Calculated properties

DD-RSH-CAM gives interstitial H in HfZrO4 (space group Cmmm) (remark: a lower state may be missing; the carriers may be the host's own; a further charge may be stable; this method missed its lab check) a maximum stable charge state of 1 e and a lowest value of q among the stable charge states of -1 e.
DD-RSH-CAM gives the point defect In_As in α-arsenic triselenide (4e Wyckoff site, 3 Se neighbours, mean distance 2.42 Å) (remark: a further charge may be stable) a maximum stable charge state of 0.00 e.
DD-RSH-CAM predicts that a substitutional vanadium impurity at the tungsten site in 2H-tungsten disulfide (remark: this method missed its lab check) has a maximum stable charge state of 0.00 e and a lowest value of q among the stable charge states of -1 e.
DD-RSH-CAM predicts that the point defect Tiᵢ in diamond-cubic germanium (space group No. 227) (remark: a lower state may be missing; a charge may not be stable; a further charge may be stable; this method missed its lab check) has a maximum stable charge state of 2 e.
HSE06 gives Fe on Ga's site in wurtzite GaN (space group P63mc) (remark: a charge may not be stable; this method missed its lab check) a maximum stable charge state of 1 e.
DD-RSH-CAM gives the point defect Ni_Zr in m-zirconia (remark: this method missed its lab check) a maximum stable charge state of 2 e and a lowest value of q among the stable charge states of -2 e.
HSE06 predicts that free-standing 2H-phase MoS₂ monolayer with one S atom replaced by CH₃ has a highest stable charge state of 1 e and a smallest stable q (signed) of -1 e.
DD-RSH-CAM gives the point defect Hᵢ in Al₇BN₈ (space group No. 8) (chemically ordered alloy) (remark: a lower state may be missing; this method missed its lab check) a maximum stable charge state of 1 e and a lowest value of q among the stable charge states of -1 e.
HSE06 gives Nb on Ti's site in tetragonal PbTiO3 (space group P4mm) (remark: a further charge may be stable; this method missed its lab check) a maximum stable charge state of 1 e and a lowest value of q among the stable charge states of 0.00 e.
DD-RSH-CAM predicts that the point defect Cr_B in hexagonal boron nitride (remark: this method missed its lab check) has a maximum stable charge state of 1 e.
r2SCAN with HSE06 band edges gives Fe on Al's site in YAl3N4 (space group Cm) (an ordered alloy, on the 2a site with 4 N neighbours at a mean 1.96 Å) (remark: a charge may not be stable; the carriers may be the host's own; this method missed its lab check) a maximum stable charge state of 3 e.
HSE06 gives the point defect S_O in cubic strontium titanate (remark: a further charge may be stable) a maximum stable charge state of 4 e and a lowest value of q among the stable charge states of 0.00 e.
r2SCAN with HSE06 band edges gives the point defect Mo_Si in ordered Ge₀.₂₅Si₀.₇₅ (space group No. 115) (ordered alloy, 4-fold Si-coordinated 1c site, mean host bond length 2.36 Å) (remark: a charge may not be stable; this method missed its lab check) a maximum stable charge state of 0.00 e and a lowest value of q among the stable charge states of -1 e.
DD-RSH-CAM gives the point defect Ni_Si in sinoite (disilicon dinitride oxide) (remark: the carriers may be the host's own; a charge may not be stable; this method missed its lab check) a maximum stable charge state of 2 e.
r2SCAN with HSE06 band edges predicts that Mg on Sc's site in ScAl7N8 (space group Cm) (an ordered alloy) (remark: a further charge may be stable; this method missed its lab check) has a maximum stable charge state of 0.00 e and a lowest value of q among the stable charge states of -1 e.
HSE06 predicts that the point defect Ru_Al in rhombohedral perovskite lanthanum aluminate has a maximum stable charge state of 2 e and a lowest value of q among the stable charge states of -1 e.
DD-RSH-CAM predicts that the point defect Naᵢ in ordered InAs₀.₂₅P₀.₇₅ (space group No. 215) (chemically ordered alloy) (remark: a lower state may be missing; this method missed its lab check) has a maximum stable charge state of 1 e and a lowest value of q among the stable charge states of 0.00 e.
HSE06 predicts that an adatom of Au on free-standing monolayer GeS (puckered) has a highest stable charge state of 1 e and a smallest stable q (signed) of -1 e.
HSE06 predicts that the point defect Pᵢ in zinc telluride (ZnTe) (space group No. 216) (remark: a lower state may be missing; a further charge may be stable; this method missed its lab check) has a maximum stable charge state of 1 e and a lowest value of q among the stable charge states of -1 e.
HSE06 predicts that La on Ga's site in α-Ga2O3 (space group R-3c) (remark: a further charge may be stable) has a maximum stable charge state of 3 e and a lowest value of q among the stable charge states of 0.00 e.
r2SCAN with HSE06 band edges predicts that a bismuth substitutional on aluminum in monoclinic ordered In0.125Al0.875N (space group Cm, No. 8) (chemically ordered alloy, 2a site, 4 N neighbors, mean bond length 1.91 Å) has a maximum stable charge state of 2 e.
r2SCAN with HSE06 band edges predicts that interstitial Ni in B4C (space group Cm) (remark: a lower state may be missing; a charge may not be stable) has a maximum stable charge state of 2 e and a lowest value of q among the stable charge states of -2 e.
HSE06 gives the point defect As_Y in yttrium aluminum garnet (YAG) (remark: a further charge may be stable) a maximum stable charge state of 2 e and a lowest value of q among the stable charge states of 0.00 e.
DD-RSH-CAM predicts that the point defect Fᵢ in wurtzite beryllium oxide (space group No. 186) (remark: a lower state may be missing; a further charge may be stable; this method missed its lab check) has a maximum stable charge state of 1 e and a lowest value of q among the stable charge states of -1 e.
DD-RSH-CAM gives the point defect Ag_In in bixbyite indium oxide (substitutional on Wyckoff letter d (multiplicity 24), surrounded by 6 oxygen atoms averaging 2.19 Å away) (remark: the carriers may be the host's own; a charge may not be stable) a maximum stable charge state of 2 e.
DD-RSH-CAM predicts that Br on As's site in zinc-blende InAs (space group F-43m) (remark: this method missed its lab check) has a maximum stable charge state of 2 e and a lowest value of q among the stable charge states of 0.00 e.
r2SCAN with HSE06 band edges gives the point defect Al_Si in beta-silicon nitride (remark: this method missed its lab check) a maximum stable charge state of 0.00 e and a lowest value of q among the stable charge states of -1 e.
HSE06 gives the point defect C_In in zinc blende indium phosphide (space group No. 216) (remark: this method missed its lab check) a maximum stable charge state of 1 e.
DD-RSH-CAM gives the point defect Auᵢ in wurtzite aluminum nitride (remark: a lower state may be missing; a further charge may be stable; this method missed its lab check) a maximum stable charge state of 3 e and a lowest value of q among the stable charge states of -1 e.
r2SCAN with HSE06 band edges gives As on O's site in wurtzite ZnO (space group P63mc) (remark: a further charge may be stable; this method missed its lab check) a maximum stable charge state of 3 e and a lowest value of q among the stable charge states of -1 e.
r2SCAN with HSE06 band edges predicts that the point defect Agᵢ in B1 magnesium oxide (remark: a lower state may be missing; the carriers may be the host's own; a charge may not be stable) has a maximum stable charge state of 3 e.
r2SCAN with HSE06 band edges gives the point defect Gd_C in 3C-silicon carbide (space group No. 216) (remark: this method missed its lab check) a maximum stable charge state of 4 e.